Nb3AsP6O24 (R3) by r2SCAN shifted to the HSE06 gap → n(E ⊥ c) at 589 nm 1.92, refractive index along the c axis at 589 nm 1.90